{"formula": "MgCp2 adsorbed on bare TiN(100)", "case": "coverage 0.86 per nm², intact", "xc": "r2SCAN+rVV10", "remark": "the program warned about an electronic state", "distortion energy of the surface on adsorption [eV]": 0.04, "adsorbate deformation energy [eV]": 0.01, "interaction energy (E_int) of the distorted fragments, adsorbate and surface [eV]": -0.87, "ΔEc,nl on adsorption (nonlocal dispersion term) [eV]": -0.48}
{"formula": "gas-phase reaction In(nPr)Cl2 → InHCl2 + propene", "xc": "PBE0-D3(BJ)", "remark": "not checked against measurements", "one-step enthalpic barrier at 298 K [kJ/mol]": 187.3, "single-step entropy of activation, ΔS‡, at 298 K and 1 bar [J/(mol K)]": -14}
{"formula": "amorphous WO3 with 4.1 OH per nm² (a model of tungsten's native oxide), carrying the product of O-H* + MoO2Cl2 → O-MoO2Cl* + HCl", "case": "reaction MoO2Cl* + H2 → MoHO2* + HCl, 1.46 nm² cell, gas at 10 Pa", "xc": "transition-state theory on ωB97M-V//r2SCAN+rVV10", "remark": "not checked against measurements; a lower path may exist; one patch of a glass that a learned potential made; the precursor's own reaction is doubtful", "log10(k_rev/s⁻¹) at 250 °C": 6.7}
{"formula": "a free-standing (110) film of 5 cation layers cut from zinc blende (F-43m) AlN", "case": "indexed on a 4.4 × 4.4 × 4.4 Å cell, bare", "xc": "HSE06 on r2SCAN+rVV10 geometries", "remark": "not checked against measurements; the k-mesh can miss a band edge", "electron affinity measured from the bulk EC to the mean of the two surface vacuum levels [eV]": 2.49}
{"formula": "clean bixbyite In2O3(111)", "case": "ligand transfer O* + TiF4 → O-TiF3* + F*, which hands F to a top In atom (originally bonded to 5 O), 1.78 nm² cell", "xc": "transition-state theory on r2SCAN+rVV10", "remark": "not checked against measurements; a higher saddle may lie on the way; the ligand ends on another atom", "log10 of the kinetic constant in s⁻¹ for the adsorbed molecule passing over the barrier at 150 °C": 7.8, "log10 of the kinetic constant in s⁻¹ for the adsorbed molecule passing over the barrier at 250 °C": 9.0, "log10 of the kinetic constant in s⁻¹ for the adsorbed molecule passing over the barrier at 350 °C": 9.8}
{"formula": "antipolar orthorhombic (Pbca) HfO2 with Si on 6.25% of the cation sites, with the dopants filling adjacent cation planes in turn, normal to the polar phase's b axis", "case": "stress-free, Hf30Si2O64 cell", "xc": "r2SCAN+rVV10", "remark": "not checked against measurements", "calculated Eg (counting any defect levels) [eV]": 4.7}
{"formula": "rock salt-type AlN:Ca,Ti (25% Ca, 25% Ti, relative to all cations)", "case": "stress-free, one quasi-random Al24Ca12Ti12N48 cell", "xc": "HSE06 on r2SCAN+rVV10 geometries", "remark": "this method missed its lab check", "calculated Eg (counting any defect levels) [eV]": 2.2}
{"formula": "CH2* → CH* + H* on Ir(111) precovered with 3.9 C/nm²", "case": "1.03 nm² cell", "xc": "r2SCAN+rVV10//rev-vdW-DF2", "remark": "the same calculation in rev-vdW-DF2 missed its lab check on clean surfaces' barriers; an adsorbed state may be short-lived; the search may have missed a lower arrangement of the layer; the top lies below the separated reactants or products", "barrier height from the adsorbed reactant to the transition state [eV]": -0.01}
{"formula": "hafnium mononitride (HfN)", "sg": "#225", "case": "oxygen atoms randomly occupying nitrogen lattice sites, 2.9 per 100 lattice sites, or 6% of the N sites", "xc": "GGA-PBEsol", "closest O···O contact [Å]": 3.09, "shortest O–N distance [Å]": 3.11, "shortest O–Hf distance [Å]": 2.25, "closest N···N contact [Å]": 3.13, "shortest N–Hf distance [Å]": 2.16, "closest Hf···Hf contact [Å]": 3.05}
{"formula": "5-layer stack of MoS2 in AbA BcB CbC AcA CaC stacking", "case": "sites lettered from the bottom, anions in capitals", "xc": "LDA", "remark": "not checked against measurements; the LDA lacks long-range dispersion", "Eb per interface [meV/Å²]": 12.73}
{"formula": "an isolated pair of neutral N and Pb atoms", "case": "lowest electronic state found, relative to the separate atoms", "xc": "scalar-relativistic ωB97M-V", "remark": "not checked against measurements; lacks spin-orbit coupling, which matters here", "two-body interaction energy at 1.4 Å separation [eV]": 7.773, "two-body interaction energy at 1.5 Å separation [eV]": 3.286, "two-body interaction energy at 1.6 Å separation [eV]": 0.590, "two-body interaction energy at 1.8 Å separation [eV]": -1.681, "two-body interaction energy at 2 Å separation [eV]": -2.126}
{"formula": "single Zr atom adsorbed on unsupported monolayer h-BN with an O-substituted B vacancy (3 rim sites occupied by O)", "xc": "HSE06+rVV10 on r2SCAN+rVV10 geometries", "remark": "the same calculation in r2SCAN+rVV10 missed its lab check", "E_ads at the most favorable site, referenced to the isolated atom, positive for binding [eV]": 1.76, "energy at the most stable site relative to an adatom on the pristine sheet [eV]": -0.65}
{"formula": "amorphous TiO2 with 4.1×10¹⁴ OH/cm²", "case": "reaction MoOF4 → MoOF3* + F*, 1.46 nm² cell", "xc": "r2SCAN+rVV10", "remark": "one patch of a glass that a learned potential made", "length of the new Mo-O bond in the product [Å]": 1.93, "length of the new F-Ti bond in the product [Å]": 1.77}
{"formula": "clean (110) surface of molybdenum", "case": "reaction MoO2Br2 → MoOBr2* + O*, 1.12 nm² cell", "xc": "r2SCAN+rVV10", "remark": "this method missed its lab check on barriers; a higher saddle may lie on the way; a structure isn't fully relaxed; an unconfirmed saddle; the adsorbed molecule has a nearly broken bond", "barrier height measured from the adsorbed state [eV]": 0.09}
{"formula": "Si2H6* on the Si-terminated hexagonal MoSi2(10-11) surface", "xc": "r2SCAN+rVV10//rev-vdW-DF2", "remark": "the same calculation in rev-vdW-DF2 missed its lab check on binding energies", "harmonic free energy of adsorption at 10 Pa and 200 °C [eV]": 0.70, "harmonic free energy of adsorption at 10 Pa and 300 °C [eV]": 0.91, "harmonic free energy of adsorption at 10 Pa and 400 °C [eV]": 1.11}
{"formula": "mono-H-terminated Si(100)-(2×1) (one H bonded to each dimer atom)", "case": "etch step (*Si)2(*SiH)SiF + H2O(g) → (*Si)2SiF(OH) + *SiH2 (H2O breaking the Si-Si dimer bond), 1.18 nm² cell", "xc": "HSE06-D3(BJ)//r2SCAN+rVV10", "remark": "r2SCAN+rVV10 missed its lab check on barriers", "barrier height measured from the adsorbed state [eV]": 1.09, "energy of the transition state relative to the isolated reactants [eV]": 0.85, "Eb,rev [eV]": 1.84, "highest overall barrier between any state and a later state on the energy profile [eV]": 1.09}
{"formula": "two-atom system of uncharged Rb and Zr in free space", "case": "lowest electronic state found, spin-unrestricted", "xc": "scalar-relativistic CCSD(T)", "remark": "unlike r2SCAN's", "number of excess majority-spin electrons at a distance of 0.7 Å": 1, "number of excess majority-spin electrons at a distance of 1 Å": 1}
{"formula": "a-In–Ga–Zn–O with cation ratio In:Ga:Zn = 1:3:2", "case": "Zn atom (bonded to 4 O; 2.36 Å from the defect) at an O vacancy holding one H (charge -1; as H on metal; the missing O was bonded to 3 Ga; nearest metals Ga at 1.4 Å, In at 2.1 Å, Zn at 2.4 Å, Ga at 3.3 Å and Ga at 3.4 Å)", "xc": "HSE06 on r2SCAN geometries", "remark": "such values missed their lab check; a learned potential made the glass; metals trap two of the electrons, and in HSE06 such forms are almost never as stable as charge +1", "nuclear quadrupole coupling constant C_Q of ⁶⁷Zn [MHz]": -19.0}
{"formula": "m-zirconium dioxide", "case": "Ga-for-Zr substitution", "xc": "r2SCAN with HSE06 band edges", "remark": "the host's gap may be too narrow; the carriers probably lie mostly on the host's atoms; this method missed its lab check", "ε(+/-) − Ev [eV]": 1.02, "Ec − ε(+/-) [eV]": 4.18}
{"formula": "amorphous InGaZnO4 of low density (5.24 g/cm³)", "case": "Ga atom (neighbours O at 1.81, 1.84, 1.85 and 1.94 Å; nearest metal Zn at 2.93 Å), defect-free, quenched sample 7", "xc": "HSE06 ΔSCF on r2SCAN geometries", "remark": "not checked against measurements; a learned potential made the glass", "ΔBE(Ga 2p) relative to the Ga mean in the defect-free film [eV]": 0.06}
{"formula": "beta-Si3N4", "sg": "P63/m", "case": "Si on N's site, charge 0, spin 1/2, on the N site with 3 Si at a mean 1.73 Å, about C3h symmetry, nucleus: Si with 3 N at 1.72 to 1.73 Å and 1 Si at 2.12 Å, 2.12 Å from the atom with the most spin, mean of 3 alike", "xc": "DD-PBE0 on HSE06 geometries", "remark": "this charge is never the stable one; the isotropic part lacks core polarization", "isotropic hyperfine constant a(²⁹Si) [MHz]": 35.5, "²⁹Si anisotropic hyperfine parameter b (with A∥ = a + 2b) [MHz]": 2.08}
{"formula": "HfO2:Ce (Pca2₁, Ce on 6.25% of cation sites)", "case": "(001) film at +1% biaxial strain, one quasi-random Hf30Ce2O64 cell, single domain, axis 1 the long one and 3 along the polarization as counted from fluorite", "xc": "r²SCAN", "remark": "not checked against measurements", "elastic tensor component C11 [GPa]": 306, "elastic tensor component C22 [GPa]": 392, "elastic tensor component C33 [GPa]": 381, "elastic tensor component C23 [GPa]": 124, "elastic tensor component C13 [GPa]": 89, "elastic tensor component C12 [GPa]": 111}
{"formula": "gas-phase reaction NiI2 → NiI + I", "xc": "PBE0-D3(BJ)", "remark": "not checked against measurements; spin-orbit coupling is treated only roughly", "reaction enthalpy at 298 K [kJ/mol]": 240.3, "reaction entropy ΔS at T = 298 K and p = 1 bar [J/(mol K)]": 123}
{"formula": "H2 on H-precovered Rh(111) (13.9 H/nm²)", "case": "1.01 nm² cell", "xc": "rev-vdW-DF2", "remark": "this method missed its lab check on clean surfaces", "E_ads (negative if bound) [eV]": -0.19}
{"formula": "pristine (111) facet of Cu", "case": "ordered monolayer of the phosphonic acid C8H19O3P (R-PO(OH)2 → RPO3* + H2, R = octyl), 5.21 molecules per nm², 2 per cell", "xc": "BEEF-vdW on rev-vdW-DF2 geometries", "remark": "not checked against measurements", "work function Φ of the uncoated substrate [eV]": 4.99}
{"formula": "aluminum oxide (Al2O3)", "case": "O PKA, corundum structure, bonded to 4 Al, 190-atom cell at 0 K, kicked about 3° off [0001], 49° from pointing at a bonded neighbour, on a line that passes 0.3 Å from the O atom 4.3 Å ahead", "xc": "r2SCAN molecular dynamics", "remark": "this method missed its lab check in oxides", "minimum recoil energy to leave any persistent lattice defect [eV]": 34.2, "threshold displacement energy for Frenkel pair formation (not necessarily involving the struck atom) [eV]": 34.2}
{"formula": "gas-phase reaction Ge(OEt)2 → GeH(OEt) + MeCHO", "xc": "transition-state theory on ωB97M(2)//ωB97M-V", "remark": "not checked against measurements; the saddle lies below the separated products", "log10 of the high-pressure-limit unimolecular rate constant k∞ in s⁻¹ at 200 °C": -3.8, "log10 of the high-pressure-limit unimolecular rate constant k∞ in s⁻¹ at 300 °C": -0.8, "log10 of the high-pressure-limit unimolecular rate constant k∞ in s⁻¹ at 400 °C": 1.4}
{"formula": "nickel monosilicide (NiSi)", "sg": "#62", "case": "cleavage fracture on (001) planes, MnP-type structure, axes b < a < c, cut between atomic planes 0.93 Å apart, with Si outermost on both sides", "xc": "r²SCAN", "decohesion energy without relaxation at a separation of 0.15 Å beyond the equilibrium interplanar spacing [J/m^2]": 0.137, "decohesion energy without relaxation at a separation of 0.3 Å beyond the equilibrium interplanar spacing [J/m^2]": 0.470, "decohesion energy without relaxation at a separation of 0.45 Å beyond the equilibrium interplanar spacing [J/m^2]": 0.899, "decohesion energy without relaxation at a separation of 0.6 Å beyond the equilibrium interplanar spacing [J/m^2]": 1.358, "decohesion energy without relaxation at a separation of 0.8 Å beyond the equilibrium interplanar spacing [J/m^2]": 1.948, "decohesion energy without relaxation at a separation of 1.05 Å beyond the equilibrium interplanar spacing [J/m^2]": 2.588}
{"formula": "formation of Ir(SiH3)2Cl(CO)3 from IrCl(CO)3 and Si2H6 by gas-phase oxidative addition", "xc": "PBE0-D3(BJ)//ωB97X-D3(BJ)", "remark": "the same calculation in ωB97M-V missed its lab check on transition metals' reaction enthalpies", "enthalpy of reaction at 298 K [kJ/mol]": -96.4}
{"formula": "indium gallium oxide (amorphous, 3 In per 1 Ga)", "case": "O atom (bonded to 3 In at 2.02 to 2.08 Å), defect-free, quenched sample 1", "xc": "r2SCAN with semicore states", "remark": "such values missed their lab check; a learned potential made the glass", "C_Q (e²qQ/h) of ¹⁷O [MHz]": 5.36}
{"formula": "gaseous BCl(OtBu)", "case": "name: (tert-butoxo)chloroboron", "xc": "ωB97M-V//ωB97X-D3(BJ)", "chlorine 3p content of the orbital containing the added electron in the fragmented negative ion [%]": 96, "square root of the mean-square radius of the fragmented anion's excess-electron orbital [Å]": 1.4}
{"formula": "H atom transfer from adsorbed CH3NH to the Si-terminated C54-TiSi2(111) surface, leaving CH2NH*", "xc": "rev-vdW-DF2", "length of the breaking C-H bond in the transition state [Å]": 1.81, "magnitude of the imaginary vibrational wavenumber at the saddle point, slab kept rigid [cm^-1]": 672, "transition-state net Bader charge of the adsorbate [e]": -1.16, "ΔZPE‡ (forward) [eV]": -0.17}